monoclinic Mg3CdHf4Pt6 (space group Pm) was studied in r2SCAN meta-GGA, where its energy of mixing from Mg2Hf2Pt3 and Cd2Hf2Pt3 in the R3m structure equals 7.153 meV/atom.